Simulation summary

AlNi [Pm3̄m], Nb diffusion via vacancies, substitutional on the Ni site, paired with V_Ni
functional: optB86b-vdW on r²SCAN geometries
remark: not checked against measurements
solute-vacancy binding energy (positive if they attract): 0.16 eV

AlIr [Pm3̄m], Mg diffusion via vacancies, substitutional on the Ir site, paired with V_Ir
functional: optB86b-vdW on r²SCAN geometries
remark: not checked against measurements
solute-vacancy binding energy (positive if they attract): 0.10 eV

Nb₄N₃ [I4/mmm], Hf diffusion via vacancies, substitutional on the Nb site, paired with V_Nb
functional: r2SCAN
remark: not checked against measurements
solute-vacancy binding energy (positive if they attract): 0.08 eV

MoC [P6̄m2], La diffusion via vacancies, substitutional on the Mo site, paired with V_Mo
functional: r2SCAN
remark: not checked against measurements; the host rearranges differently round the pair and the lone vacancy
solute-vacancy binding energy (positive if they attract): 2.81 eV